{"formula": "half-cell reaction [SbOF3(OH)2]²⁻(aq) + 2 H⁺(aq) + 2 e⁻ ⇌ [SbF3(OH)2]²⁻(aq) + H2O in water", "xc": "PBE0-D3(BJ)/SMD//B3LYP-D4 with 12 explicit outer waters", "remark": "the method's mean absolute error on like measurements is 0.19 V; a structure keeps a stray imaginary mode", "standard reduction potential E° versus the standard hydrogen electrode [V]": 0.60}
{"formula": "aqueous redox pair [Cu(H2P2O7)(H2O)5] / [Cu(H2P2O7)(H2O)2]⁻ + 3 H2O", "case": "ligand, in any protonation state: pyrophosphate", "xc": "ωB97M-V/SMD//B3LYP-D4 with no outer waters and a literature proton hydration energy", "remark": "this method missed its lab check; the method's mean absolute error on like measurements is 0.49 V", "standard reduction potential E° versus the standard hydrogen electrode [V]": 0.46}
{"formula": "reduction [TiOCl2(OH)(H2O)2]⁻ + e⁻ → [TiCl2(OH)3(H2O)]²⁻ in water", "xc": "LC-ωPBE-D3(BJ)/SMD//B3LYP-D4 with no outer waters and a literature proton hydration energy", "remark": "the same calculation in ωB97M-V/SMD missed its lab check; the method's mean absolute error on like measurements is 0.44 V", "standard reduction potential E° versus the standard hydrogen electrode [V]": -0.93}
{"formula": "[WO2Cl(OH)(H2O)2]/[WOCl(OH)3(H2O)]⁻ redox pair in water", "xc": "ωB97M-V/SMD//B3LYP-D4 with 12 explicit outer waters", "remark": "the method's mean absolute error on like measurements is 0.19 V", "standard reduction potential E° versus the standard hydrogen electrode [V]": -0.39}
{"formula": "single-electron reduction of the [WOF5]⁻ monoanion to the [WOF5]²⁻ dianion in aqueous solution", "xc": "PBE0-D3(BJ)/SMD//B3LYP-D4 with no outer waters and a literature proton hydration energy", "remark": "the same calculation in ωB97M-V/SMD missed its lab check; the method's mean absolute error on like measurements is 0.38 V", "standard reduction potential E° versus the standard hydrogen electrode [V]": -0.50}
{"formula": "the aqueous half-reaction [TiF3(OH)2]⁻ + e⁻ ⇌ [TiF3(OH)2]²⁻", "xc": "ωB97M-V/SMD//B3LYP-D4 with no outer waters and a literature proton hydration energy", "remark": "this method missed its lab check; the method's mean absolute error on like measurements is 0.49 V", "standard reduction potential E° versus the standard hydrogen electrode [V]": -1.22}
{"formula": "the aqueous half-reaction [TiOF(H2O)4]⁺ + H⁺ + e⁻ ⇌ [TiF(OH)(H2O)4]⁺", "xc": "LC-ωPBE-D3(BJ)/SMD//B3LYP-D4 with no outer waters", "remark": "the same calculation in ωB97M-V/SMD missed its lab check; the method's mean absolute error on like measurements is 0.44 V", "standard reduction potential E° versus the standard hydrogen electrode [V]": 0.18}
{"formula": "the aqueous half-reaction [Ni(NH3)2(H2O)4]³⁺ + e⁻ ⇌ [Ni(NH3)2(H2O)4]²⁺", "xc": "LC-ωPBE-D3(BJ)/SMD//B3LYP-D4 with no outer waters and a literature proton hydration energy", "remark": "the same calculation in ωB97M-V/SMD missed its lab check; the method's mean absolute error on like measurements is 0.44 V", "standard reduction potential E° versus the standard hydrogen electrode [V]": 2.68}
{"formula": "aqueous [WOCl(OH)2(H2O)2] + H⁺ + e⁻ ⇌ [WCl(OH)3(H2O)2]", "xc": "ωB97M-V/SMD//B3LYP-D4 with no outer waters", "remark": "this method missed its lab check; the method's mean absolute error on like measurements is 0.49 V", "standard reduction potential E° versus the standard hydrogen electrode [V]": -0.57}
{"formula": "aqueous half-reaction [Ru(NH3)4(H2O)2]⁴⁺ + e⁻ ⇌ [Ru(NH3)4(H2O)2]³⁺", "xc": "ωB97M-V/SMD//B3LYP-D4 with 12 explicit outer waters", "remark": "the method's mean absolute error on like measurements is 0.19 V; a species often fell apart among outer waters", "standard reduction potential E° versus the standard hydrogen electrode [V]": 2.12}
{"formula": "aqueous half-reaction [VO2F2]⁻ + H2O + e⁻ ⇌ [VOF2(OH)2]²⁻", "xc": "PBE0-D3(BJ)/SMD//B3LYP-D4 with 12 explicit outer waters", "remark": "the method's mean absolute error on like measurements is 0.19 V", "standard reduction potential E° versus the standard hydrogen electrode [V]": 0.41}
{"formula": "H⁺-coupled one-electron reduction of aqueous [WO2Cl2(OH)2]²⁻ to [WOCl2(OH)3]²⁻", "xc": "ωB97M-V/C-PCM//B3LYP-D4 with no outer waters", "remark": "the same calculation in ωB97M-V/SMD missed its lab check", "standard reduction potential E° versus the standard hydrogen electrode [V]": -0.54}
{"formula": "half-cell reaction [TeO2F3(OH)]²⁻(aq) + 2 H⁺(aq) + 2 e⁻ ⇌ [TeOF3(OH)]²⁻(aq) + H2O in water", "xc": "PBE0-D3(BJ)/SMD//B3LYP-D4 with 12 explicit outer waters", "remark": "the method's mean absolute error on like measurements is 0.19 V", "standard reduction potential E° versus the standard hydrogen electrode [V]": 1.13}
{"formula": "electrode reaction [Ru(C6H5O7)(H2O)3](aq) + e⁻ → [Ru(C6H5O7)(H2O)3]⁻(aq)", "case": "ligand, in any protonation state: citrate", "xc": "PBE0-D3(BJ)/SMD//B3LYP-D4 with 12 explicit outer waters", "remark": "the method's mean absolute error on like measurements is 0.19 V; a structure keeps a stray imaginary mode", "standard reduction potential E° versus the standard hydrogen electrode [V]": -0.33}
{"formula": "1e⁻/1H⁺ reduction of [TiOCl(H2O)4]⁺(aq) to [TiCl(OH)(H2O)4]⁺(aq)", "xc": "r²SCAN-D4/SMD//B3LYP-D4 with 12 explicit outer waters", "remark": "the method's mean absolute error on like measurements is 0.30 V", "standard reduction potential E° versus the standard hydrogen electrode [V]": -0.47}
{"formula": "electrode reaction [Cu(C6H4O2)2]²⁻ + e⁻ ⇄ [Cu(C6H4O2)2]³⁻ (aqueous)", "case": "ligand, in any protonation state: catecholate", "xc": "PBE0-D3(BJ)/SMD//B3LYP-D4 with 12 explicit outer waters", "remark": "the method's mean absolute error on like measurements is 0.19 V", "standard reduction potential E° versus the standard hydrogen electrode [V]": -0.82}